{"compound": "Sc2RhZn", "space_group": "Fm-3m", "system": "neutral Zn-on-Sc antisite, 32-atom cell, from the pure elements", "method": "GGA-PBEsol", "defect formation enthalpy ΔH_f [eV]": 0.97}